Simulation summary

Formula, Symmetry, System, Theory, Energy given off on taking up N2 [eV per molecule], Mass that the first step takes up as N2 [%]
Mn24Co5, "C2, no. 5", -, r²SCAN, 3.10, 3.0
CaCo2Ga3, "Cmcm, no. 63", -, r²SCAN, 2.31, 3.8
Mn6FeCo, "P4/mmm, no. 123", -, r²SCAN, 3.10, 3.2
Mg2In, "P-62m, no. 189", -, r²SCAN, 4.25, 5.7
La2Ni2Ge, "Immm, no. 71", -, r²SCAN, 5.16, 0.7
ScMn2, Cmcm, -, r²SCAN, 8.09, 4.3
C40 tantalum disilicide, "P6_422, no. 181", -, r²SCAN, 4.16, 11
B20 manganese silicide, "P2_13, no. 198", -, r²SCAN, 4.27, 9.0
ZrMnGe, Pnma, -, r²SCAN, 4.19, 5.1
MgGa, "I4_1/a, no. 88", "species: N2, one step: N2", GGA-PBEsol, 3.38, 5.0
Mn2CoAl, "F-43m, no. 216", -, r²SCAN, 5.34, 7.2